- bare TaN(100), cubic phase, distorted, bis(ethylcyclopentadienyl)ruthenium adsorbed, 1.54 nm² periodic slab model: r²SCAN+rVV10 (remark: a structure isn't fully relaxed; the ideal slab's distortion is peculiar to this cell) closest approach of the molecule's H to any surface Ta atom 2.38 Å, net Bader charge of the adsorbed molecule -0.04 e